DFT results

1. Ag2Li [Fd-3m, #227]: DFT (PBEsol) lowest optical phonon frequency at Γ (imaginary shown as negative) 22.69 1/cm
2. Ba2OPo [P4/nmm, #129]: DFT (PBEsol) lowest optical phonon frequency at Γ (imaginary shown as negative) 32.91 1/cm, average electronic part of the relative permittivity 6.146, static refractive index n(0) averaged over directions 2.479
3. HfNb2WC4 [R3m]: PET-OMAD-S (machine-learned potential) lowest optical phonon frequency at Γ (imaginary shown as negative) 79.71 1/cm
4. Cl2Xe [I4/mmm, #139]: SevenNet-0+D3(BJ) (machine-learned potential) (remark: doubtful: it relaxed to a cell whose proportions differ from the given one's by over 8%) lowest optical phonon frequency at Γ (imaginary shown as negative) 66.84 1/cm
5. CuY2Zn2 [C2/m, #12]: PET-OMat-S (machine-learned potential) lowest optical phonon frequency at Γ (imaginary shown as negative) 64.19 1/cm
6. Br2ClTl3 [P-3m1, #164]: DFT (PBEsol) lowest optical phonon frequency at Γ (imaginary shown as negative) 30.18 1/cm, average electronic part of the relative permittivity 5.146, static refractive index n(0) averaged over directions 2.268
7. SiSn [P63mc], +3% biaxial strain in the (0001) plane, other dimensions held: PET-OMAD-S (machine-learned potential) lowest optical phonon frequency at Γ (imaginary shown as negative) 49.75 1/cm
8. Co3Hf2Zr [P4/mmm, #123]: MACE-MPA-0 (machine-learned potential) lowest optical phonon frequency at Γ (imaginary shown as negative) 56.21 1/cm